Computed values

- NiAlGe [F-43m], (110) surface, 9.9 Å film: HSE06 theoretical band gap 0.00 eV